1. titanium orthosilicate (TiSiO4) (space group I-4, No. 82): GGA-PBEsol formation energy from the elements -3.0 eV atom⁻¹